Simulation summary

The (001) surface of copper disulphide (CuS2) (Pa-3) (d_slab = 11.4 Å) was studied in GGA-PBEsol, where its DOS within ~0.2 eV of E_F equals 0.447 states/eV per atom.
Within PBE+D3, CaCO (I4mm) is found to have a DOS within ~0.2 eV of E_F of 0.465 states/eV per atom and a mean Fermi velocity ⟨v_F⟩ of 4.567 10⁵ m/s.